{"formula": "3.3 µm of 4H-BN, doped to 7e15 cm⁻³", "xc": "PBEsol", "mixing enthalpy ΔH_mix relative to the binaries [meV atom⁻¹]": 6.9}